Within HSE06 (relaxed in HSE06), an O vacancy in amorphous In2O3 (180-atom sample no. 6) (remark: a learned potential made the glass; not checked against measurements; the RPA puts such levels lower in energy; corrected for the glass's own relaxation) is found to have a transition level below conduction band (+2/0, between each charge's most stable site) of -0.57 eV. An O atom (bonded to 1 In, 1 Ga and 1 Zn; 3.31 Å from the defect) at an O vacancy (charge +2; the missing O was bonded to 3 Ga and 1 Zn; nearest metals Ga at 2.1 Å, Zn at 2.3 Å, Ga at 2.4 Å, Ga at 2.4 Å and Ga at 3.1 Å) in a-InGaZnO4 (low density, 5.53 g/cc) was studied in r²SCAN (remark: not checked against measurements; a learned potential made the glass; without the cell's charged background, about 0.2 eV higher per unit of positive charge; with the core hole its sign may differ), where its initial-state O 1s binding-energy shift (relative to its element's mean in the defect-free film) equals 0.28 eV and its initial-state O 1s binding-energy shift (relative to the same atom without the defect) equals 0.52 eV. Ir4Ca3Ge4 (I-43m) (r²SCAN geometry) was studied in r2SCAN + SOC + Boltzmann transport with a constant mean free path (remark: the same calculation in r2SCAN missed its lab check), where its ordinary weak-field Hall coefficient at 295 K (negative if electron-like) equals -0.225 ×10⁻¹⁰ m³/C. Within ωB97M-V//ωB97X-D3(BJ), gaseous Sr(OH) (name: hydroxostrontium) is found to have a change in the cation's energy on relaxing from the neutral's geometry of -0.08 eV and a change in the anion's energy on relaxing from the neutral's geometry of -0.01 eV. Within ωB97X-D3(BJ), gaseous SnH2(NMe3)⁻ (doublet, in loosely held pieces, anion of: dihydrido(trimethylamine)tin) is found to have a Hirshfeld charge on the Sn atom of -0.53 e and a Hirshfeld spin population on the Sn atom of 0.93. Within r²SCAN, Si substituting for Ti at the coincidence interface of C54 TiSi2(001) with bcc Ta(110) (most stable site, one antisite atom per 1.18 nm², matched at 6:15 surface cells, rotated by 10.7°, Ta strained by 1.6% and 0.2%, with a the shortest axis and c the longest) (remark: an idealized interface, with no sites tried inside the Ta) is found to have a shortest Si-Si distance from the antisite atom of 2.52 Å, a shortest Si-Ta distance from the antisite atom of 2.63 Å, a shortest Si-Ti distance from the antisite atom of 2.68 Å, a Bader charge of the Si antisite atom of -0.51 e and a Voronoi volume of the Si antisite atom of 15.2 Å³. Within transition-state theory on rev-vdW-DF2//r2SCAN+rVV10, the reaction O-HfCl3* + H2O + H2O → O-HfCl2(OH)* + HCl + H2O (co-reactant's ligand exchange; following O-H* + HfCl4 → O-HfCl3* + HCl; the grafted Hf is bonded to one O and one OH of the surface) on α-cristobalite SiO2(101) terminated by 4.9 non-geminal single silanol groups per nm² (1.63 nm² surface cell) (remark: r2SCAN+rVV10 missed its lab check on barriers; a lower path may exist; the products lie above the transition state; the saddle may be that of another motion) is found to have a log10 of the rate constant of crossing the barrier in s⁻¹ (from the adsorbed state, 100 °C) of -2.1, a log10 of the rate constant of crossing the barrier in s⁻¹ (from the adsorbed state, 200 °C) of 1.1, a log10 of the rate constant of crossing the barrier in s⁻¹ (from the adsorbed state, 300 °C) of 3.2 and a log10 of the rate constant of crossing the barrier in s⁻¹ (from the adsorbed state, 400 °C) of 4.6. Within r2SCAN + SOC, In4NiSr (Cmcm) (r2SCAN cell and atomic positions, with b > c > a) is found to have a ballistic conductance per area (across the (001) plane) of 0.418 ×10¹⁵ S/m², a ballistic conductance per area (across the (100) plane) of 0.547 ×10¹⁵ S/m², a ballistic conductance per area (across the (010) plane) of 0.356 ×10¹⁵ S/m², a ballistic conductance per area (across the (110) plane) of 0.539 ×10¹⁵ S/m², a ballistic conductance per area (across the (101) plane) of 0.517 ×10¹⁵ S/m² and a ballistic conductance per area (across the (011) plane) of 0.422 ×10¹⁵ S/m². Within transition-state theory on r2SCAN+rVV10, bis(cyclopentadienyl)ruthenium adsorbed on a full inhibitor layer of butanethiol (bound by BuSH → C4H9S* + ½ H2; 6.1 per nm²), less one molecule per cell, on clean Cu(111) (1.48 nm² supercell) (remark: not checked against measurements; with estimated vibrations) is found to have a Arrhenius activation energy of molecular desorption (250 °C) of 0.39 eV, a log10 of the prefactor of molecular desorption in s⁻¹ (250 °C) of 16.3, a log10 of the rate constant of molecular desorption in s⁻¹ (150 °C) of 11.6 and a log10 of the rate constant of molecular desorption in s⁻¹ (250 °C) of 12.5. H at a vacancy trap on the Si sublattice of IrSi (Pnma) (H neighboring 2 Ir, incl. Si vacancy formation, μ_H from H2(g), μ_Si from pure Si) was studied in RPBE on rescaled r2SCAN geometries (remark: not checked against measurements), where its solution energy (without zero-point energy) equals 2.88 eV and its solution energy (with zero-point energy from r2SCAN) equals 2.94 eV. Within HSE06 on r2SCAN geometries, an O atom (bonded to 2 Ga and 1 Zn at 1.82 to 1.97 Å) (the higher in coupling of 2 such) in amorphous mixed oxide of indium, gallium and zinc in the atomic proportions 1:3:2 (defect-free, melt-quenched sample 5) (remark: such values missed their lab check; a learned potential made the glass) is found to have a quadrupole coupling C_Q of ¹⁷O of 6.17 MHz. CO adsorbed on GaN(0001) with OH on 3/4 of the top Ga atoms and H2O on the remaining 1/4 (coverage 0.95 × 10¹⁴ cm⁻², molecular state) was studied in r2SCAN+rVV10 (remark: the slab has an unscreened polarization field; the surface is metastable, as it has a lower form; at best metastable, as a reacted form is lower in r2SCAN+rVV10), where its net Bader charge on the adsorbate equals 0.00 e and its vacuum level shift on adsorption equals -0.02 eV.